Simulation summary

[MS2] monoclinic Bi1 Cd2 In2 Sb1 Se2 (Pm), superlattice, 1/1 stacking: computed Eg = 0.00 eV
[mBEEF] antiperovskite Sc3InN (Pm-3m) (remark: doubtful: it includes the strain energy of another functional's geometry): ΔHf = -1.22 eV atom⁻¹
[vdW-DF3-opt1] cubic Laves phase NbCr2: computed Eg = 0.00 eV
[SG4] Bi1 Hf1 Te1, atomically thin sheet (remark: doubtful): E_vac − EF = 4.53 eV
[BEEF-vdW] monoclinic Ag1 Au1 Cu4 (C2/m), superlattice, 2/2 stacking: N(E) within ~0.4 eV of EF = 0.279 states/eV per atom
[PBEsol] hexagonal Au1 Ge2 La2 Zn1 (P-6m2): ΔHf = -0.78 eV atom⁻¹
[rSCAN] orthorhombic Pd2 V1 (Immm) (remark: doubtful: it includes the strain energy of another functional's geometry): ΔHf = -0.28 eV atom⁻¹
[HSE06] Pd2Te (P63/mmc): ΔHf = -0.40 eV atom⁻¹
[AM05] trigonal Ag1 B1 Pt1 (P-3m1), superlattice, 4/4 stacking: N(E) within ~0.4 eV of EF = 0.392 states/eV per atom
[rVV10] trigonal Hf1 S2 Se2 V1 (P3m1), superlattice, 4/4 stacking: net magnetic moment μ = 0.18 μB per atom
[r²SCAN] MoPdCoNiGe2 (P4mm), 2 + 2 superlattice: crystallographic density Dx = 9.520 g/cc, average nearest-neighbor distance ⟨dNN⟩ = 2.410 Å, length of lattice vector a = 3.640 Å, cell length c = 24.50 Å, mean separation ⟨d⟩ between nickel and its 12 closest neighbors = 2.591 Å, mean separation ⟨d⟩ between cobalt and its 12 closest neighbors = 2.562 Å
[PBEsol] orthorhombic Au3 Ce2 Ga1 La2 (Pmm2), superlattice, 1/1 stacking (remark: doubtful): N(E) within ~0.4 eV of EF = 2.574 states/eV per atom, spin polarization ratio near the Fermi energy = 47.87 %